Calculated properties

Task: estimate the LAK on r2SCAN geometries result for Si₃Ge (P-4m2) doped with bismuth to 1.9×10²⁰ cm⁻³ (1.56% of the germanium sites) (ordered alloy, periodic array of neutral dopants, at the undoped r2SCAN lattice, no spin-orbit coupling) (remark: the same calculation in HSE06 missed its lab check).
Answer: optical effective mass along the c axis (undoped host, rigid bands, same electron concentration) 0.315 m0 and conductivity effective mass perpendicular to c (pristine host, rigid-band model, same electron density) 0.557 m0